At the TASK level, the oxygen vacancy after NH addition in the near-interface region of an all-amorphous SiO2-on-InGaZnO4 stack (model #2) (d_int = 1.3 Å (in a-InGaZnO4, from interface #2)) (remark: one site in one model; the passivant doesn't stay bonded at the defect; the defect moves or rebonds away from this site; includes a wider rearrangement of the stack; an unsure charge correction; the same calculation in HSE06 missed its lab check) shows a thermodynamic charge-state transition energy (+5/0) measured from the valence band top of amorphous InGaZnO4 of 1.10 eV.